Simulation summary

| formula | symmetry | case | method | remark | result |
|---|---|---|---|---|---|
| Mo | Im-3m | randomly placed interstitial O atoms, 6.0 per 100 lattice sites | DFT-PBEsol | not fully relaxed | density 10.2 g/cm³; volume change from the perfect crystal with as many sites (uncertain by 0.5 points or more) 3.3 % |
| aqueous [B(C6H5O2)(OH)2] | - | trigonal planar, singlet, ligand bound by 1 phenolic O, protonated at phenolic O; ligand, in any protonation state: catecholate | ωB97M-V/SMD//B3LYP-D4 with no outer waters | - | intrinsic atomic orbital charge on B 0.99 e; intrinsic atomic orbital charge on the catecholate ligand -0.35 e; mean intrinsic atomic orbital charge per hydroxide ligand -0.32 e; intrinsic atomic orbital charge on the most positive H 0.429 e |
| alpha-GeSe | - | antimony replacing selenium | hybrid DFT (HSE06) | - | distance from the Sb atom to its nearest neighbour, Ge (charge 0) 2.68 Å; displacement of the Sb atom from the lattice site (charge 0) 0.12 Å; distance from the Sb atom to its nearest neighbour, Ge (charge -1) 2.66 Å; displacement of the Sb atom from the lattice site (charge -1) 0.20 Å |
| InGaZnO4 quenched into the amorphous state at 270 K ps⁻¹ | - | Ga atom (bonded to 4 O; 3.15 Å from the defect) at an O vacancy holding one H (charge +1; as H on metal; the missing O was bonded to 1 In, 1 Ga and 1 Zn; nearest metals Ga at 1.8 Å, Zn at 1.9 Å, In at 2.2 Å, Zn at 3.2 Å and Ga at 3.2 Å) | LAK on r2SCAN geometries | such values missed their lab check; a learned potential made the glass; the sign means little, as η is near 1 | quadrupole coupling C_Q of ⁷¹Ga -18.0 MHz |